Calculated properties

| formula | space group | method | result |
|---|---|---|---|
| ScTiSbO6 | P-31c | DFT-r2SCAN | distance to the next valence band 0.00 eV |
| Sr2CuHfSe5 | Cmc2_1, no. 36 | r2SCAN+rVV10 | field gradient Vzz (Cu) -2.59 ×10²¹ V/m²; field gradient's asymmetry (Cu) 0.66; quadrupole coupling size (Cu) 13.8 MHz; highest NQR line (Cu) 7.36 MHz; field gradient Vzz (Hf) -12.0 ×10²¹ V/m²; field gradient's asymmetry (Hf) 0.24 |
| Hf2TiRh | P4/mmm, no. 123 | DFT-r2SCAN | interband ε2 (3 eV) 10; interband ε2 (5 eV) 10 |
| Ce2MnO2S2 | C2/m, no. 12 | DFT-r2SCAN | hole mass (at 19° from [101]) 20 m_e |
| LiMgVO4 | Cmcm | DFT-r2SCAN | mean Bader basin volume (Li) 3.2 Å³; mean Bader basin volume (Mg) 4.8 Å³; mean Bader basin volume (V) 7.4 Å³; mean Bader basin volume (O) 14.9 Å³ |
| SmIrSi3 | I4mm, no. 107 | DFT-r2SCAN | states at the Fermi level 0.26 per eV per atom |
| Cs4Ga2Se5 | P-1 | r2SCAN+rVV10 | electron effective mass 1.00 electron masses |
| ScIn2CrO6 | R3, no. 146 | r2SCAN+U | gap slope with pressure 3.7 meV/GPa; calculated gap slope with log volume -0.69 eV; calculated least direct gap slope with log volume -1.01 eV; log moment slope with log volume 0.19; hydrostatic bulk modulus 186 GPa |